Q: What does rev-vdW-DF2 give for I on Te's site in free-standing monolayer 2H-MoTe2 (remark: not checked against measurements)?
A: The formation energy when neutral (from solid I and solid Te) is 1.21 eV.

Q: What does rev-vdW-DF2 give for free-standing 1T-HfS2 monolayer with H at the S site (remark: depends on the cell's size; not checked against measurements)?
A: The formation energy when neutral (from H2 gas and α-S) is 2.42 eV.

Q: What does HSE give for H_Se defect in a free-standing 2H-WSe2 monolayer (remark: a lower bound, as the guest's own compounds aren't counted; not checked against measurements)?
A: The formation energy when neutral (W-rich, with H from H2 gas) is 1.66 eV and the formation energy when neutral (Se-rich, with H from H2 gas) is 2.64 eV.

Task: estimate the rev-vdW-DF2 result for Al_B in free-standing monolayer h-BN (remark: depends on the cell's size; a lower bound, as the guest's own compounds aren't counted; not checked against measurements).
Answer: formation energy when neutral (B-rich, with Al from fcc Al) 2.54 eV and formation energy when neutral (N-rich, with Al from fcc Al) -0.01 eV

Task: estimate the rev-vdW-DF2 result for Nb on Mo's site beside a vacancy of Se in free-standing monolayer 2H-MoSe2 (remark: not checked against measurements).
Answer: formation energy when neutral (from bcc Nb, bcc Mo and solid Se) 2.23 eV

Q: What does HSE give for In_W defect in a free-standing 2H-WS2 monolayer (remark: a lower bound, as the guest's own compounds aren't counted; not checked against measurements)?
A: The formation energy when neutral (W-rich, with In from solid In) is 5.57 eV and the formation energy when neutral (S-rich, with In from solid In) is 2.82 eV.

Task: estimate the HSE result for (CN)_S in free-standing monolayer 2H-MoS2 (remark: a lower bound, as the guest's own compounds aren't counted; not checked against measurements).
Answer: formation energy when neutral (Mo-rich, with C from graphite and N from N2 gas) 2.48 eV and formation energy when neutral (S-rich, with C from graphite and N from N2 gas) 3.94 eV

Q: What does HSE give for single Hf adatom on a freestanding 1T-PtSe2 monolayer (remark: the same atoms are lower as another defect; a hybrid suits the metal reservoir poorly; not checked against measurements)?
A: The formation energy when neutral (from hcp Hf) is -0.18 eV.

Q: What does r2SCAN+rVV10 give for C_P in free-standing monolayer phosphorene (remark: not checked against measurements)?
A: The formation energy when neutral (from graphite and black P) is 1.86 eV and the formation energy when neutral (with P from the monolayer itself and the rest from the elements) is 1.95 eV.